Calculated properties

Q: What does r²SCAN+rVV10 with HSE06 band edges give for Fm-3m Li2Se(110) on Ia-3d Y3Al5O12(110)?
A: The Ev(Li2Se) - Ev(Y3Al5O12) is 2.36 eV and the Ec(Li2Se) - Ec(Y3Al5O12) is -0.212 eV.

Q: What does r2SCAN give for Zn4SeS3 (R3m)?
A: The total magnetic moment per atom is 0.0 μB per atom.

Task: estimate the r²SCAN+rVV10 result for P63mc MgTe(11-20) on I-4 Cu2ZnSnS4(001).
Answer: ideal work of separation 0.695 J m-2, shortest nearest-neighbour distance across the interface 2.38 angstrom and interface dipole 1.22 eV

Task: estimate the HSE06 with r²SCAN's spin-orbit shift result for MoSeTe on ZrSe2 (remark: unreliable, as it has next to no gap).
Answer: computed Eg(ZrSe2) 1.08 eV and computed Eg(MoSeTe) 1.59 eV

Q: What does r²SCAN+rVV10 give for P63cm GdInO3(10-10) with a Pm-3m TmIn3(100) overlayer?
A: The shortest nearest-neighbour distance across the interface is 2.10 angstrom and the interface dipole is 0.860 eV.

Q: What does r²SCAN+rVV10 give for Pnma Ca2Si(001) with a Fm-3m Au(111) overlayer, fit 4 (remark: this method failed a lab check: work of separation)?
A: The ideal work of separation is 2.14 J m-2.

Q: What does r²SCAN+rVV10 give for R-3m B(11-20) with a P6222 NbGe2(10-10) overlayer, fit 2 (remark: this method failed a lab check: work of separation)?
A: The ideal work of separation is 3.05 J m-2.

Q: What does r²SCAN+rVV10 give for I4/m Nb4N5(100) on Fddd TiSi2(010)?
A: The ideal work of separation is 2.41 J m-2, the shortest nearest-neighbour distance across the interface is 1.85 angstrom and the ΔΦ (Nb4N5 relative to TiSi2) is -1.10 eV.

Q: What does r²SCAN+rVV10 give for Fd-3m Si(110) with a F-43m ScPdSb(110) overlayer?
A: The ideal work of separation is 2.13 J m-2, the shortest nearest-neighbour distance across the interface is 2.46 angstrom and the interface dipole is -0.958 eV.

Q: What does r²SCAN+rVV10 give for Cmcm Ta3N5(001) with a P4/mmm MnIr(112) overlayer?
A: The shortest nearest-neighbour distance across the interface is 2.03 angstrom and the interface dipole is 0.637 eV.

Q: What does r2SCAN give for Ta3AlC2 MAX phase?
A: The −ΔE_rxn with solid Ni is 1.05 eV per Ni atom and the first-stage gravimetric Ni uptake capacity is 6.6 %.

Task: estimate the r2SCAN result for Lu3Ti deposited on amorphous Al2O3 (remark: a learned potential made the glass; this method failed a lab check: effective work function on HfO₂).
Answer: effective work function of the metal on the dielectric 3.37 eV

In experiments on Ag on Al2O3, the Schottky barrier for electrons is 2.71 eV (film, 77 K, thermally grown AlOx, 2.5 nm, Fowler-Nordheim tunnelling onset).
Q: What does r²SCAN+rVV10 with HSE06 band edges give for a film of Ag(111) on Al2O3(01−12) (corundum structure)?
A: The barrier height ΦBn is 4.15 eV.

Task: estimate the r²SCAN+rVV10 with HSE06 band edges result for P63mc CdS(10-10)/Immm CsO(011).
Answer: Ev(CdS) - Ev(CsO) -1.73 eV and Ec(CdS) - Ec(CsO) -2.77 eV

Q: What does an estimate of the branch point (r²SCAN) give for zinc-blende ZnS (F-43m)?
A: The branch-point energy EBP above the valence-band edge is 1.56 eV.

Task: estimate the r²SCAN+rVV10 result for Pnma PdGe(111) with an Im-3m Nb(110) overlayer.
Answer: ideal work of separation 3.89 J m-2, shortest nearest-neighbour distance across the interface 2.60 angstrom and ΔΦ (Nb relative to PdGe) -0.0627 eV